Calculated properties

Within r2SCAN+rVV10, the (010) face of orthorhombic NiSi (Pnma, b shortest), initially bare, with hydrogen adsorbed at an areal density of 10.6 atoms nm⁻² (surface area of 1.13 nm² per cell) (remark: a rebuilt layer, which a real surface needn't reach; from a provisional projection; the starting surface has a lower form) is found to have an average Ni-Si back-bond ICOHP before surface modification (bonds that stay intact, surface Ni that receives 1 added H) of -2.15 eV and an ICOHP_avg,after of retained Ni–Si back bonds for surface Ni coordinated by 1 added H of -2.26 eV.

Within r2SCAN+rVV10, SnCl4 adsorbed on hydroxylated α-Al2O3(0001), with 15.3 bridging OH per nm² (coverage 0.73 per nm², intact) (remark: a bond of the surface opens) is found to have a shortest Sn(adsorbate)-O(surface) bond length of 2.06 Å, a shortest donor-H-to-acceptor distance in O-H···Cl hydrogen bonds from the surface of 2.19 Å and a largest change in Sn-Cl bond length on adsorption of 0.130 Å.

Within a collision-limit estimate on CCSD(T)//PBE0-D3(BJ) with Lindemann falloff, the gas-phase reaction AlH2Cp → AlH2 + Cp (remark: not checked against measurements) is found to have a log10 of the upper-bound first-order rate constant (s⁻¹) at 300 °C under 100 Pa of N2 of -11.7.

Within HSE06-D3(BJ)//r2SCAN+rVV10, the reaction O-H* + MoCl5 → O-MoCl4* + HCl at a full inhibitor layer of ethanol (bound by EtOH + OH* → C2H5O* + H2O; 3.4 per nm²), less one molecule per cell, on amorphous MoO3 with 4.1 OH per nm² (a model of molybdenum's native oxide) (1.46 nm² cell) (remark: not checked against measurements; a structure isn't fully relaxed; from a constrained structure, not a true saddle; its electronic state is in doubt; one patch of a glass that a learned potential made; the top may be a constrained point on the way into the layer) is found to have a TS energy relative to separated reactants of -0.70 eV, an ETS − EIS, with the adsorbed state as initial state (IS) of 0.63 eV and a ΔETS, inhibited minus uninhibited surface, each at its best site of -0.58 eV.

An N atom (in C4H15HfN2O3Si; bonded to 2 C and Si) of the adsorbed product of the step Hf-O-H* + SiH(NMe2)3 → Hf-O-SiH(NMe2)2* + HNMe2 (earlier: HfCl4 binds at O-H and loses Cl as HCl, then H2O replaces the grafted group's Cl with OH, releasing HCl (three times)) on α-cristobalite SiO2(101) surface with 4.9 single silanol groups per nm² (coverage 0.61 × 10¹⁴ cm⁻²) was studied in r2SCAN on r2SCAN+rVV10 geometries (remark: the product may have lower forms), where its Bader charge on N in the ground state equals -1.58 e, its final-state Bader charge of N, including the core-hole charge equals -1.35 e and its Bader electron gain ΔN of the adsorbate in response to core ionization (overestimates the transferred charge) equals 0.08.

Within r²SCAN, rock salt AlN with Zn on 12.5% of the cation sites and Si on 12.5% of the cation sites (stress-free, one quasi-random Al36Zn6Si6N48 cell) (remark: the same calculation in HSE06 missed its lab check) is found to have a calculated E_gap (counting any defect levels) of 3.43 eV.

A Br atom (bonded to H, and to Ir of the surface; donating an H bond to O) of intact adsorbed HBr on Ir(111), with a quarter layer of O in fcc hollows (2×2) (coverage 0.98 per nm²) was studied in RPBE ΔSCF on r2SCAN+rVV10 geometries (remark: at best metastable, as a reacted form is lower), where its Fermi-referenced Br 3d5/2 XPS binding energy calibrated to a single measured peak equals 70.29 eV.

Within PBEsol on rescaled r2SCAN geometries (VASP), Si substituting for C at an intrinsic stacking fault (ISF) on (111) in SiC [#216] (in the q = 0 charge state) (remark: not checked against measurements) is found to have a segregation energy at the site closest to the fault plane (negative = bound) of -0.023 eV and a segregation energy at the lowest-energy site near the fault (negative = bound) of -0.025 eV.

Cl migration by the interstitial mechanism in Rh [Fm-3m] was studied in r2SCAN+rVV10 on rescaled r2SCAN geometries (remark: not checked against measurements; the small cell strains the interstitial, raising its energy; the small cell strains the saddle, raising its energy), where its 3D migration energy barrier Em without zero-point correction equals 1.36 eV and its activation energy for three-dimensional migration including r2SCAN zero-point energy equals 1.35 eV.

A Ru substitutional on Hf in monoclinic HfO2 [#14] (charge -3, spin 1/2, about C1 symmetry, nucleus: Ru with 4 O at 2.02 to 2.13 Å and 1 Hf at 2.67 Å, part of the defect and with the most spin) was studied in DD-PBE0 on HSE06 geometries (remark: not checked against measurements; this charge is never the stable one), where its ¹⁰¹Ru NQCC (eQV_zz/h) equals -164 MHz.

Within CCSD(T)//ωB97X-D3(BJ), the IrO2Br + Br channel of gas-phase IrO2Br2 dissociation (remark: not checked against measurements; some of this molecule's thresholds have a large triples correction) is found to have a bond strength (BDE, 0 K) of 0.70 eV.

gaseous ReO(NH2)⁻ (doublet, anion of: amidooxorhenium) was studied in ωB97X-D3(BJ) (remark: a ground state's spin is unsure), where its Re partial atomic charge (Hirshfeld) equals -0.30 e, its O partial atomic charge (Hirshfeld) equals -0.44 e, its Hirshfeld charge of the amido ligand equals -0.26 e, its spin population (Hirshfeld) of the rhenium atom equals 1.02, its spin population (Hirshfeld) of the oxygen atom equals -0.02 and its sum of Hirshfeld atomic spin populations over the amido ligand equals 0.00.